Calculated properties

When GaN (+2% biaxial strain in the (10-10) plane) is calculated with r2SCAN meta-GGA, the static ε_r is 10.4. Experimentally, unstrained GaN (wurtzite, P63mc) has a static permittivity of 8.9.
We ran r2SCAN meta-GGA on PdFr₂H₆ [Fm3̄m] (at 1 GPa) and found that its static ε_r is 5.4.